Computed values

substrate-free ZrO2 film with a thickness of 6 cation layers, cut parallel to the (010) plane of the polar Pca21 crystal, polar axis c, 1×2 cell, bare by HSE06 on r2SCAN+rVV10 geometries (remark: this method missed its lab check; the k-mesh can miss a band edge) => IE from the bulk valence band edge (higher-E_vac face) 9.15 eV, E_vac − E_VBM(bulk) on the side with the lower vacuum level 8.40 eV
free-standing (-111) slab of monoclinic (P21/c) Hf0.5Zr0.5O2 with 5 cation layers, Hf and Zr in alternate planes, in-plane lattice relaxed, with areas as cut, bare by one-shot HSE06 on r2SCAN+rVV10 orbitals and geometries (remark: not checked against measurements; the k-mesh can miss a band edge) => mean IE of the two faces 7.64 eV, mean of the top- and bottom-surface EAs 2.48 eV, computed bandgap energy (counting any surface states) 5.16 eV
a free-standing (001) film of 6 cation layers cut from polar orthorhombic (Pca21) HfO2, polar axis c, with 1 × (F⁻ added on the positive face and O replaced by F on the negative face) per 26 Å² cell by HSE06 on r2SCAN+rVV10 geometries (remark: not checked against measurements; the k-mesh can miss a band edge) => surface ionization energy at the positive end of the polarization 7.22 eV, ionization energy (IE) at the face with negative polarization charge 8.16 eV, electron affinity of the positive polar surface 2.08 eV, electron affinity (negative polarization face) 3.02 eV, computed bandgap energy (counting any surface states) 5.14 eV